LaCuMgTe3 [#11]; r²SCAN+rVV10; distance to the next valence band 0.20 eV